DFT results

Co₅B₂P in Fmmm, cobalt-site ruthenium (4-fold site), substituted fraction x = 1/20 / GGA-PBEsol (remark: doubtful: it relaxed to a cell whose proportions differ from the given one's by over 8%) / N(E) within ~0.4 eV of E_F: 0.937 states/eV per atom / spin polarization ratio near the Fermi energy: -21.59 % / net μ_spin per cell: 7.647 μB / maximum site-projected spin moment: 0.669 μB
PrCu₉Cd₂ in P4/mbm, (1 0 0) slab, 4.2 Å thick / GGA-PBEsol / surface energy per unit area: 1.5 J m-2
V₃Mn₄Si in R3̄m, silicon-site lead, substituted fraction x = 1/4 / BEEF-vdW (remark: doubtful: it includes the strain energy of another functional's geometry) / substitution energy E_sub: 4.2 eV
K2HfH6 in P-62m, (10-10) surface, 5.4 Å film / HSE / conduction band minimum below the vacuum level: 0.6 eV
ilmenite-type ZnGeO3 in R-3, Rh substituting for Ge, 1 in 8 / r2SCAN+D3(BJ) (remark: doubtful: the run may have ended in a false, metastable or unconverged electronic or spin state) / theoretical largest energy gap near the Fermi level: 2.171 eV / theoretical occupied-unoccupied gap: 0.000 eV
Mg₂Ga in P6₃/mmc, (0001) slab, 14.4 Å thick / optB86b-vdW / work function φ: 3.9 eV
MnCu2In in Fm-3m, (110) surface, 8.6 Å film / PBEsol+SOC / theoretical bandgap energy: 0.0 eV
FeCo₇Pd₄ in P3m1 / PET-OMat-S (machine-learned potential) / bulk elastic modulus: 175 GPa
LaRhBN in P4/nmm / GGA-PBEsol / bulk elastic modulus: 181 GPa
Ru₂Co₂CuAl₅ in P4/mmm, neutral antisite ruthenium on the aluminum sublattice (next to 6 Al, 4 Cu and 4 Ru), pure-element reservoirs, 40-atom supercell / GGA-PBEsol / formation enthalpy: 2.0 eV
GdPdBi, (110)-oriented slab, approximately 12 Å thick, with La on the outermost Gd sites / HSE / N(E) within ~0.2 eV of E_F: 0.072 states/eV per atom / spin polarization ratio near the Fermi energy: 36.44 % / maximum site-projected spin moment: 7.055 μB
stannite Cu2CdSiTe4 in I-42m, Zr substituting for Cu, 1 in 8 / HSE (remark: doubtful) / net μ_spin per cell: 0.250 μB / maximum site-projected spin moment: 0.126 μB
ordered YAs₀.₂Sb₀.₈ in I4/mmm, (1 1 0) slab, 12.1 Å thick / r²SCAN / average nearest-neighbor distance: 2.984 Å / z_max − z_min of the slab's atomic positions: 9.553 Å / shortest interatomic distance: 2.830 Å
Fe₄ZnGa in C2/m, (0 1 0) slab, 4.0 Å thick / r²SCAN / theoretical bandgap energy: 0.0 eV
Ta₈CuAuAlGa in P422 / r²SCAN / volume per atom: 17 Å³ per atom
MnPdPt₃Zn₃ in Pmmm / r²SCAN / volume per atom: 14 Å³ per atom
SrCaMnSe₃ in Cmcm, selenium-site iodine (6-fold site), substituted fraction x = 1/18 / GGA-PBEsol (remark: not the ground state) / substitution energy E_sub: 1.3 eV
ordered Hf₀.₆Zr₀.₄C in I4/mmm, (1 1 0) slab, 4.6 Å thick / r2SCAN+SOC (remark: doubtful: it includes the strain energy of another functional's geometry) / surface energy per unit area: 1.9 J m-2
L12 Pd₃Sn, palladium-site nickel, substituted fraction x = 1/24 / r2SCAN+rVV10 / net μ_spin per cell: 0.074 μB / maximum site-projected spin moment: 0.091 μB
TaWCr4 in F-43m, neutral Ta vacancy, 24-atom cell, from the pure elements / LDA (remark: doubtful: it includes the strain energy of another functional's geometry) / formation enthalpy: 4.3 eV
BaAgP in P6₃/mmc, (112̄0) slab, 8.9 Å thick / r2SCAN+SOC / IP: 3.3 eV
Mg7Sn in I4/mmm, Al substituting for Sn, 1 in 9 / GGA-PBEsol / substitution energy E_sub: 0.7 eV
ScNbCo₂Sb₂ in Pmn2₁, (1 1 0) slab, 11.3 Å thick / GGA-PBEsol / IP: 3.9 eV
NpNi₂ in Fd3̄m / LDA+SOC / N(E) within ~0.4 eV of E_F: 1.993 states/eV per atom / maximum site-projected spin moment: 2.585 μB / maximum absolute local orbital moment: 2.240 μB
Pt4AgCu5 in P4/mmm, (101) surface, 10.8 Å film / optPBE-vdW / N(E) within ~0.2 eV of E_F: 0.716 states/eV per atom
In6GaPAs6 in Imm2, neutral Ga-on-As antisite (site 4 of 6), 28-atom cell / HSE / theoretical occupied-unoccupied gap: 0.000 eV
KRhSe₂ in R3̄m / r²SCAN / lattice parameter a: 3.854 Å / c-axis lattice parameter: 21.34 Å / crystal density: 5.443 g cm⁻³ / average nearest-neighbor distance: 2.709 Å / shortest interatomic distance: 2.535 Å
Sn4PtS10 in P-3m1, neutral Sn vacancy (site 2 of 2), 45-atom cell / rVV10 / theoretical occupied-unoccupied gap: 0.000 eV
InGa₅P₄As₂ in C222, gallium-site tin (site 1 of 3), substituted fraction x = 1/10 / r2SCAN+D3(BJ) (remark: doubtful) / substitution energy E_sub: 1.8 eV
Pt₂CuZn in I4/mmm, (1 0 0) slab, 5.9 Å thick / r²SCAN / surface energy per unit area: 1.9 J m-2
La6PtZn5 in C2/m, neutral Zn interstitial, 36-atom cell / AM05 / N(E) within ~0.4 eV of E_F: 0.848 states/eV per atom
Zn₂SnSiN₄ in Pmn2₁ / r2SCAN+D3(BJ)-ATM / formation energy per atom: -0.5 eV/atom